DFT results

With PBE, we obtain for SnSe₂O₆ in P2₁/c a cell volume per atom of 17.6 Å3/atom. Calculations on Ag₅CuSn₂ in Pm (+2% [010] uniaxial strain) with PBEsol yield a density of electronic states g(E) within roughly 0.4 eV on either side of the Fermi level of 0.271 states/eV per atom and an applied uniaxial stress (σ > 0 for tension) of 1.562 GPa.